According to r2SCAN, Mg3Ir2P2 in Cmcm has a mean atoms-in-molecules (AIM) charge on Mg of 1.63 e, a mean atoms-in-molecules (AIM) charge on Ir of -1.54 e and a mean atoms-in-molecules (AIM) charge on P of -0.90 e.
According to r²SCAN+rVV10, Tl2CaMgBr6 in R-3 has a mean atoms-in-molecules (AIM) charge on Tl of 0.73 e, a mean atoms-in-molecules (AIM) charge on Ca of 1.56 e, a mean atoms-in-molecules (AIM) charge on Mg of 1.72 e and a mean atoms-in-molecules (AIM) charge on Br of -0.79 e.
According to r2SCAN, Mg8IrPd2 in #71 has a mean atoms-in-molecules (AIM) charge on Mg of 1.47 e, a mean atoms-in-molecules (AIM) charge on Ir of -4.92 e and a mean atoms-in-molecules (AIM) charge on Pd of -3.43 e.
At the r2SCAN level, Ti2Mn3Si in #194 shows a mean atoms-in-molecules (AIM) charge on Ti of 1.26 e, a mean atoms-in-molecules (AIM) charge on Mn of -0.49 e and a mean atoms-in-molecules (AIM) charge on Si of -1.06 e.
At the r2SCAN level, Ti5Sn2N3 in #166 shows a mean atoms-in-molecules (AIM) charge on Ti of 1.51 e, a mean atoms-in-molecules (AIM) charge on Sn of -0.93 e and a mean atoms-in-molecules (AIM) charge on N of -1.90 e.
According to r²SCAN+rVV10, Na2CeHfSe4 in #10 has a mean atoms-in-molecules (AIM) charge on Na of 0.86 e, a mean atoms-in-molecules (AIM) charge on Ce of 1.69 e, a mean atoms-in-molecules (AIM) charge on Hf of 1.95 e and a mean atoms-in-molecules (AIM) charge on Se of -1.34 e.
According to r2SCAN, CaZrAs2 in #166 has a mean atoms-in-molecules (AIM) charge on Ca of 1.41 e, a mean atoms-in-molecules (AIM) charge on Zr of 1.84 e and a mean atoms-in-molecules (AIM) charge on As of -1.63 e.
At the r2SCAN level, Y3AsS2 in #71 shows a mean atoms-in-molecules (AIM) charge on Y of 1.77 e, a mean atoms-in-molecules (AIM) charge on As of -1.99 e and a mean atoms-in-molecules (AIM) charge on S of -1.66 e.